Formula & Symmetry & System & Method & Result & expt. \\
\hline
monoclinic calcium zinc gallium nitride (CaZn$_{2}$Ga$_{2}$N$_{4}$) & Cm, no. 8 & - & PBEsol & lowest q = 0 optical phonon frequency ν$_{opt}$ (minus sign if imaginary) 97.17 cm⁻¹ & - \\
tetragonal NbSiAs & P4/nmm, no. 129 & fixed NbSiSb cell & r2SCAN & avg. NN distance r$_{NN}$ 2.710 Å; ⟨d⟩ from the As site to its 9 NNs 3.026 Å & - \\
trigonal BeBaSbH & P3m1, no. 156 & fixed SrBeSbH cell & PBEsol & lowest q = 0 optical phonon frequency ν$_{opt}$ (minus sign if imaginary) 132.5 cm⁻¹; average high-frequency dielectric constant 11.09; static refractive index n(0) averaged over directions 3.331; Δn (n$_{e}$ − n$_{o}$) -0.245 & - \\
trigonal Zn$_{2}$SSe & P3m1, no. 156 & +0.5% (0001) biaxial strain & PET-OMAD-S (machine-learned potential) & V/N 20.9 Å^3/atom & - \\
CoNi3 & R-3m & +0.8% biaxial strain in the (0001) plane & PBEsol & lowest q = 0 optical phonon frequency ν$_{opt}$ (minus sign if imaginary) 112.2 cm⁻¹ & - \\
orthorhombic Sn$_{4}$Mg$_{2}$S$_{5}$Se & Pmm2, no. 25 & - & vdW-DF & effective mass of electrons 0.28 m0 & - \\
CaF2 & Fm-3m & - & HSE06 & calculated band gap 9.51 eV & band gap 12.2 eV (fluorite, low temperature) \\
half-Heusler IrTiSb & F$\bar{4}$3m, no. 216 & P = 2 GPa & SevenNet-0 (machine-learned potential) & V/N 19.3 Å^3/atom & - \\
KRbTiF4Cl2 & Cm, monoclinic & - & PBE0 & calculated band gap 5.73 eV & - \\
hexagonal intermetallic SrLi$_{2}$Al$_{3}$ & P6/mmm, no. 191 & - & HSE06 & V/N 20.5 Å^3/atom & - \\
Cu2Si & Immm & - & PBEsol & D(E) averaged from about 0.2 eV below to about 0.2 eV above E$_{F}$ 0.261 states/eV per atom; Fermi-surface average of v$_{F}$ 8.707 10⁵ m/s; shear modulus (VRH average) 51.55 GPa; polycrystalline Young's modulus (Hill) 139.1 GPa; Drude ħω_p (rms average over x, y and z) 7.438 eV; orientation-averaged ρλ product 8.754 10⁻¹⁶ Ω m² & - \\
GaAlN2 & Pmn21 & - & DD-PBE0 & calculated band gap 4.67 eV & - \\